DFT results

| Crystal | Symmetry | System | Theory | Result |
|---|---|---|---|---|
| V$_{2}$RuC | P6$_{3}$/mmc, No. 194 | - | r2SCAN meta-GGA | phonon-limited resistivity at 300 K along the most conductive direction (r2SCAN, with any spin-orbit correction) 32.00 micro-ohm cm |
| Y$_{3}$Zr$_{2}$N$_{4}$ | C2/m, No. 12 | - | r2SCAN meta-GGA | phonon-limited resistivity at 300 K along the most conductive direction (r2SCAN, with any spin-orbit correction) 43.32 micro-ohm cm |
| TiNb3Al2C2 | P3m1 | - | r2SCAN meta-GGA | phonon-limited resistivity at 300 K along the most conductive direction (r2SCAN, with any spin-orbit correction) 18.39 micro-ohm cm |
| MgTi$_{2}$N$_{3}$ | Immm, No. 71 | spin-orbit: if heavy | r2SCAN meta-GGA | phonon-limited resistivity at 300 K along the most conductive direction (r2SCAN, with any spin-orbit correction) 22.83 micro-ohm cm; resistivity anisotropy ρ$_{max}$/ρ$_{min}$ (r2SCAN, with any spin-orbit correction) 1.57; phonon-limited resistivity at 77 K from the Ziman formula (r2SCAN, including any spin-orbit correction) 1.41 micro-ohm cm; phonon-limited TCR at 300 K 0.473 % per K; electron Drude lifetime τ$_{D}$ at T = 300 K from r2SCAN, with spin–orbit correction if any 8.9 fs; Drude plasma frequency from r2SCAN, SOC-corrected where applicable 4.57 eV |
| YB | R$\bar{3}$m, No. 166 | - | r2SCAN meta-GGA | phonon-limited resistivity at 300 K along the most conductive direction (r2SCAN, with any spin-orbit correction) 37.78 micro-ohm cm |
| Zr4Cu3 | I4/mmm | - | r2SCAN meta-GGA | phonon-limited resistivity at 300 K along the most conductive direction (r2SCAN, with any spin-orbit correction) 34.54 micro-ohm cm |
| Ti4AlC3 | P63/mmc | - | r2SCAN meta-GGA | phonon-limited resistivity at 300 K along the most conductive direction (r2SCAN, with any spin-orbit correction) 12.34 micro-ohm cm |
| YCu$_{4}$P$_{2}$ | P4$_{2}$/mnm, No. 136 | - | r2SCAN meta-GGA | phonon-limited resistivity at 300 K along the most conductive direction (r2SCAN, with any spin-orbit correction) 16.16 micro-ohm cm |
| LiCu$_{2}$Ge | Fm$\bar{3}$m, No. 225 | - | r2SCAN meta-GGA | phonon-limited resistivity at 300 K along the most conductive direction (r2SCAN, with any spin-orbit correction) 7.22 micro-ohm cm |
| Sc2InS | P63/mmc | spin-orbit: if heavy | r2SCAN meta-GGA | phonon-limited resistivity at 300 K along the most conductive direction (r2SCAN, with any spin-orbit correction) 29.97 micro-ohm cm; resistivity anisotropy ρ$_{max}$/ρ$_{min}$ (r2SCAN, with any spin-orbit correction) 2.17; electron-phonon resistivity at 77 K in the Ziman approximation 6.25 micro-ohm cm; d ln ρ$_{e}$-ph/dT at T = 300 K (r2SCAN, SOC-corrected where applicable) 0.363 % per K; electron Drude lifetime τ$_{D}$ at T = 300 K from r2SCAN, with spin–orbit correction if any 11.4 fs; Drude plasma frequency from r2SCAN, SOC-corrected where applicable 3.42 eV |
| CaMgPd | Pnma | - | r2SCAN meta-GGA | phonon-limited resistivity at 300 K along the most conductive direction (r2SCAN, with any spin-orbit correction) 8.49 micro-ohm cm |
| Zr3O | R-3c | spin-orbit: if heavy | r2SCAN meta-GGA | phonon-limited resistivity at 300 K along the most conductive direction (r2SCAN, with any spin-orbit correction) 35.84 micro-ohm cm; resistivity anisotropy ρ$_{max}$/ρ$_{min}$ (r2SCAN, with any spin-orbit correction) 2.30; phonon-limited resistivity at 77 K from the Ziman formula (r2SCAN, including any spin-orbit correction) 8.18 micro-ohm cm; d ln ρ$_{e}$-ph/dT at T = 300 K (r2SCAN, SOC-corrected where applicable) 0.373 % per K; electron mean free time in the Drude model at 300 K 18.73 fs; ħω_p (r²SCAN) 2.13 eV |
| Ba$_{2}$CuGeSi$_{2}$ | Imm2, No. 44 | spin-orbit: if heavy | r2SCAN meta-GGA | phonon-limited resistivity at 300 K along the most conductive direction (r2SCAN, with any spin-orbit correction) 42.76 micro-ohm cm; resistivity anisotropy ρ$_{max}$/ρ$_{min}$ (r2SCAN, with any spin-orbit correction) 8.15; phonon-limited resistivity at 77 K from the Ziman formula (r2SCAN, including any spin-orbit correction) 16.84 micro-ohm cm; d ln ρ$_{e}$-ph/dT at T = 300 K (r2SCAN, SOC-corrected where applicable) 0.355 % per K; electron Drude lifetime τ$_{D}$ at T = 300 K from r2SCAN, with spin–orbit correction if any 6.9 fs; Drude plasma frequency from r2SCAN, SOC-corrected where applicable 2.79 eV |
| Ba5Mg4Ag4 | I4/m | - | r2SCAN meta-GGA | phonon-limited resistivity at 300 K along the most conductive direction (r2SCAN, with any spin-orbit correction) 46.88 micro-ohm cm |
| Ti$_{3}$In$_{2}$N | P4$_{1}$32, No. 213 | - | r2SCAN meta-GGA | phonon-limited resistivity at 300 K along the most conductive direction (r2SCAN, with any spin-orbit correction) 81.32 micro-ohm cm |
| V$_{3}$B$_{4}$ | Immm, No. 71 | - | r2SCAN meta-GGA | phonon-limited resistivity at 300 K along the most conductive direction (r2SCAN, with any spin-orbit correction) 8.72 micro-ohm cm |
| Zr8C4N | R-3m | spin-orbit: if heavy | r2SCAN meta-GGA | phonon-limited resistivity at 300 K along the most conductive direction (r2SCAN, with any spin-orbit correction) 31.12 micro-ohm cm; resistivity anisotropy ρ$_{max}$/ρ$_{min}$ (r2SCAN, with any spin-orbit correction) 2.16; electron-phonon resistivity at 77 K in the Ziman approximation 3.22 micro-ohm cm; d ln ρ$_{e}$-ph/dT at T = 300 K (r2SCAN, SOC-corrected where applicable) 0.439 % per K; electron Drude lifetime τ$_{D}$ at T = 300 K from r2SCAN, with spin–orbit correction if any 22.1 fs; Drude plasma frequency from r2SCAN, SOC-corrected where applicable 2.42 eV |
| TiP | P63/mmc | - | r2SCAN meta-GGA | phonon-limited resistivity at 300 K along the most conductive direction (r2SCAN, with any spin-orbit correction) 24.80 micro-ohm cm |
| SrPdIn2 | Cmcm | - | r2SCAN meta-GGA | phonon-limited resistivity at 300 K along the most conductive direction (r2SCAN, with any spin-orbit correction) 16.36 micro-ohm cm |
| Zr$_{3}$Nb$_{2}$Ge$_{3}$ | P6$_{3}$/mcm, No. 193 | - | r2SCAN meta-GGA | phonon-limited resistivity at 300 K along the most conductive direction (r2SCAN, with any spin-orbit correction) 33.00 micro-ohm cm |
| Zr$_{2}$Ti$_{2}$C$_{3}$ | C2/m, No. 12 | - | r2SCAN meta-GGA | phonon-limited resistivity at 300 K along the most conductive direction (r2SCAN, with any spin-orbit correction) 15.57 micro-ohm cm |
| Ba$_{2}$Nb$_{5}$O$_{9}$ | P4/mmm, No. 123 | - | r2SCAN meta-GGA | phonon-limited resistivity at 300 K along the most conductive direction (r2SCAN, with any spin-orbit correction) 17.16 micro-ohm cm |
| YCu$_{2}$Ge$_{2}$ | I4/mmm, No. 139 | - | r2SCAN meta-GGA | phonon-limited resistivity at 300 K along the most conductive direction (r2SCAN, with any spin-orbit correction) 13.48 micro-ohm cm; electron–phonon resistivity ρ$_{e}$-ph at 300 K times mass density 102.4 μΩ cm g/cm³ |
| MAX-phase Ti$_{2}$GaC | - | - | r2SCAN meta-GGA | phonon-limited resistivity at 300 K along the most conductive direction (r2SCAN, with any spin-orbit correction) 10.80 micro-ohm cm |